[r2SCAN] Ba9Y2Si6O24 (R-3): energy above the hull (EAH) = 5 meV/atom, energy of cohesion = 6.33 eV atom⁻¹, calculated density = 5.05 g/cm3